AlN, complex formed by zirconium on the aluminum site and gallium on the aluminum site, charge +1, atom: Zr with 5 N at 2.04 to 2.90 Å, part of the defect by HSE06 ΔSCF on r2SCAN geometries (remark: such values missed their lab check, which had only other elements) -> core-level Zr 3d binding-energy shift (relative to Zr on Al's site at charge +1) -0.05 eV
monoclinic ZrO2(010) sandwiched between TiN(001) electrodes, Zr atom (bonded to 4 O at 1.92 to 2.10 Å, 1 Cl at 2.61 Å and 1 N at 2.87 Å; bonded to the added Cl; 2.8 Å into the monoclinic ZrO2(010) from the electrode's outer plane) at Cl on O's site (2.3 Å into the monoclinic ZrO2(010) from the electrode's outer plane) in a stack by r2SCAN ΔSCF (remark: atoms' shifts narrowly missed their lab check; one small model of the interface; the stack has a lower, rebuilt form; includes a wider rearrangement of the stack; the stack's own moments are left out; without the defect, a final state screened by an electron from the metal, up to 1 eV under the poorly screened one; a final state screened by an electron from the metal, up to 1 eV under the poorly screened one) -> core-level Zr 3d binding-energy shift (relative to the same atom without the defect) 0.38 eV